Computed values

crystal; symmetry; case; theory; remark; result
short-circuited capacitor of (100)-oriented tetragonal ZrO₂ (space group P42/nmc) with (001)-oriented nickel electrodes; -; 8 cation planes thick, clamped to the polar phase's lattice, pseudocubic indices, fourfold axis in the plane along the polar phase's long axis, fcc Ni strained to fit the film, abrupt single-domain model, at the wider of its two interfaces; r2SCAN+rVV10; not checked against measurements; "2D density of O(film)···Ni(electrode) close contacts 15.0 per nm²; shortest O(film)–Ni(electrode) distance 1.93 Å; mean contact distance d(O_film–Ni_electrode) 1.98 Å; 2D density of Zr(film)···Ni(electrode) close contacts 26.3 per nm²; shortest Zr(film)–Ni(electrode) distance 2.72 Å; mean contact distance d(Zr_film–Ni_electrode) 3.15 Å"
gas-phase ion-pair dissociation e⁻ + ReBr₅ → ReBr₄⁺ + Br⁻ + e⁻; -; -; CCSD(T)//ωB97X-D3(BJ); not checked against measurements; thermodynamic threshold energy at 0 K 6.60 eV
the gas-phase protolysis Pt(acac)2 + CH3CH(CH3)OH → Pt(CH3CH(CH3)O)(acac) + Hacac; -; Hacac: acetylacetone (enol), acac: acetylacetonate; transition-state theory with Eckart tunneling on ωB97M-V//ωB97X-D3(BJ); this method missed its lab check on rates; "common logarithm of the limiting high-pressure reaction probability per collision at 100 °C -20.9; common logarithm of the limiting high-pressure reaction probability per collision at 200 °C -16.7; common logarithm of the limiting high-pressure reaction probability per collision at 300 °C -14.6; common logarithm of the limiting high-pressure reaction probability per collision at 400 °C -13.3"
non-crystalline In-Ga oxide of metal composition In:Ga = 3:1; -; "In atom (bonded to 6 O; 3.59 Å from the defect) at an O vacancy holding one H (charge -1; as H on metal; the missing O was bonded to 3 In and 1 Ga; nearest metals In at 2.1 Å, In at 2.2 Å, Ga at 2.5 Å, In at 2.7 Å and In at 3.6 Å)"; LAK on r2SCAN geometries; "such values missed their lab check, which had only other elements; a learned potential made the glass; it may ionize in a larger cell; metals trap two of the electrons, and in HSE06 such forms are almost never as stable as charge +1"; ¹¹⁵In C_Q 184 MHz
alpha-aluminum(III) oxide; R3̄c, #167; pair made of Zr incorporated on the Al sublattice and Cl incorporated on the O sublattice, global-minimum configuration found for each charge state; r2SCAN meta-GGA; not checked against measurements; "charge-state +1 relaxation volume, Fermi level pinned to the valence band edge 22.6 Å3; V_rel (q = +1, E_F = CBM) 30.6 Å3"
reaction Ru(CH2CHCHCH2)(PhEt)* → Ru(CH2CHCHCH)(PhEt)* + H* on Ru(0001) precovered with 7.5 O per nm²; -; 1.59 nm² cell, PhEt: ethylbenzene; rev-vdW-DF2; the barrier may be far too high, as the path may not begin at the reactant's lowest pose; "stretched C-H bond length in the TS geometry (bond breaking) 1.62 Å; transition-state imaginary-mode wavenumber with immobile slab atoms, sign dropped 694 cm^-1; total net Bader charge of the adsorbed species in the TS geometry 0.07 e; ZPE correction to E_a,fwd -0.14 eV"
GaN (P63mc) with Cl on 1.39% of the N sites (6.1×10²⁰ cm⁻³); -; periodic array of neutral dopants, at the undoped r2SCAN lattice, no spin-orbit coupling; LAK on r2SCAN geometries; the same calculation in HSE06 missed its lab check; "optical band gap widening of the undoped host with the same number of electrons in the rigid-band model 1.488 eV; rigid-band conductivity effective mass of the pure host at the same free-electron density 0.460 m₀; unscreened free-carrier plasma energy from rigid filling of the undoped host's conduction bands to the same electron concentration 1.91 eV"
bare Ta(110) surface; -; ordered monolayer of the alkyne C6H10 (R-C≡CH → RCC* + ½ H2, R = butyl), coverage 5.21 molecules nm⁻², 2 per surface cell; rev-vdW-DF2; not checked against measurements; "SAM formation energy per molecule vs the unfunctionalized surface and gas-phase precursor (negative if exothermic) -4.02 eV; grafting energy per unit area from the vapour onto the ungrafted surface (negative = favourable) -21.0 eV/nm²; work function of the bare surface 5.00 eV"
6L WS₂ (AbA/BcB/CaC/AbA/CaC/BcB); -; bottom-up stacking notation, uppercase anions; DFT-LDA; not checked against measurements; "unit-cell parameter frozen at the single-layer value 3.131 Å; electrostatic potential difference (vacuum above minus vacuum below) -78.7 mV; vertical 2D polarization (up is positive) -0.697 pC/m"
a single Fe adatom at an A step (with a square microfacet) of Ag(111); -; -; transition-state theory on RPBE with r2SCAN+rVV10's prefactor; "the same calculation in r2SCAN+rVV10 missed its lab check on barriers; the prefactor is assumed, and may be tenfold off"; "rate constant k(25 °C) per path for descent of the step by the exchange mechanism 3.9e+09 s⁻¹; rate constant k(100 °C) per path for descent of the step by the exchange mechanism 1.4e+10 s⁻¹; rate constant k(250 °C) per path for descent of the step by the exchange mechanism 5.8e+10 s⁻¹"
gaseous CoCp(CO)(OH2); -; name: aqua(carbonyl)(cyclopentadienyl)cobalt; ωB97M-V//ωB97X-D3(BJ); "not checked against measurements; spin-contaminated"; vertical detachment energy of the anion (weakly bound fragments) 1.82 eV
non-crystalline In-Zn oxide of metal composition In:Zn = 1:5; -; "O atom (bonded to 4 Zn; 3.27 Å from the defect) at an O vacancy (charge 0; the missing O was bonded to 4 Zn; nearest metals Zn at 1.7 Å, Zn at 1.8 Å, Zn at 1.9 Å, Zn at 2.1 Å and Zn at 3.2 Å)"; LAK on r2SCAN geometries; "such values missed their lab check; a learned potential made the glass; it may ionize in a larger cell; the sign means little, as η is near 1"; ¹⁷O quadrupole coupling C_Q (eQV_zz/h) -1.83 MHz
pristine NiAl(110); -; ordered monolayer of the carboxylic acid C9H18O2 (R-COOH → RCOO* + ½ H2, R = octyl), coverage 4.33 molecules nm⁻², 1 per surface cell; rev-vdW-DF2; -; "count of tail torsion angles in the gauche state 0 per cell; mean number of adsorbate–substrate bonds 2 per molecule; average adsorbate–substrate bond length d(O–Al) 1.90 Å"
La₂O₃ (0001) (hexagonal, hydroxylated, 10.0 OH/nm²); -; "reaction O-H* + O-La(OH)2* → (O)2La(OH)* + H2O (condensation; following O-H* + LaCp3 → O-La(C5H5)2* + CpH and then O-La(C5H5)2* + H2O → O-La(C5H5)(OH)* + CpH and then O-La(C5H5)(OH)* + H2O → O-La(OH)2* + CpH; the grafted La is bonded to one O and two OH of the surface), 1.20 nm² surface cell"; transition-state theory on RPBE//r2SCAN+rVV10; "not checked against measurements; the products lie above the transition state"; "log10 of the rate constant in s⁻¹ at 100 °C 5.2; log10 of the rate constant in s⁻¹ at 200 °C 6.5; log10 of the rate constant in s⁻¹ at 300 °C 7.3; log10 of the rate constant in s⁻¹ at 400 °C 7.9"
non-crystalline In-Zn oxide of metal composition In:Zn = 1:2; -; O atom (neighbours Zn at 2.05 Å (which has 4 O), Zn at 2.07 Å (4 O), Zn at 2.07 Å (5 O), In at 2.16 Å (5 O)), quenched structure 6, no defects, broadening of 1 eV, energy axis shifted so the ZnO peak matches experiment; LAK with a full core hole on r2SCAN geometries; "such values missed their lab check; a learned potential made the glass"; "rising-edge energy at 0.25 Mb in the O K-edge absorption spectrum 531.36 eV; O K-edge absorption centroid position in the 528–548 eV window 538.43 eV; O K-edge XAS peak position (1st of 4 peaks) 533.0 eV; position of the 2nd of 4 oxygen K-edge absorption peaks 534.5 eV; O K-edge photoabsorption peak location (no. 3 of 4) 536.5 eV; energy position of peak 4 of 4 in the O K-edge X-ray absorption near-edge structure 543.3 eV"
product complex (PC) for the ligand exchange BBr₃(g) + Al(C₂H₅)₃(g) → BBr₂CH₂CH₃(g) + Al(C₂H₅)₂Br(g); -; spin-zero state; ωB97X-D3(BJ); -; "length of the B–Br bond that is cleaved in the reaction 2.14 Å; B–Br Mayer BO (bond cleaved in the reaction) 0.77; length of the Al–C bond that is cleaved in the reaction 4.22 Å; Al–C Mayer BO (bond cleaved in the reaction) 0.00; r_B–C (bond formed during the reaction) 1.58 Å; Mayer bond index of the B-C bond that the reaction creates 1.20"